Calculated properties

Crystal  Space group  Theory  Remark  ΔE$_{f}$ [eV per atom]  experiment
La$_{2}$ScAlO$_{6}$  P4/mcc  SevenNet-l3i5 (machine-learned potential)  -  -3.4  -
Hf2Ti3NbN6  Cm  SevenNet-0 (machine-learned potential)  -  -1.7  -
BaNiO3-type barium zirconium selenide  -  MACE-MPA-0 (machine-learned potential)  -  -1.6  -
Au5Sn  R32  WC  doubtful: it includes the strain energy of another functional's geometry  -0.1  formation enthalpy -34.8 kJ/mol (ζ′, hcp)
SrFePt  Imma  DFT (PBEsol)  -  -0.2  -
ScPb$_{2}$TaS$_{6}$  Fm$\bar{3}$m  DFT (PBEsol)  -  -0.8  -
Co$_{2}$BiAsO$_{6}$  Cmcm  PBE+U  -  -1.6  -
HfZrCN  P4/mmm  PET-OMat-S (machine-learned potential)  -  -1.4  -
HfSnPtSe$_{6}$  P3m1  DFT (PBE)  doubtful: it includes the strain energy of another functional's geometry  -0.7  -
magnesium orthosilicate  P$\bar{3}$m1  DFT (PBEsol)  -  -2.8  Mg2SiO4 (Pnma): formation enthalpy -2176.9 kJ/mol (single crystal, 298.15 K, HF solution calorimetry)
Ga2AlP3  P3m1  PBE+SOC  doubtful: it includes the strain energy of another functional's geometry  -0.5  -
MoAg  Cmme  DFT (PBE)  -  0.3  -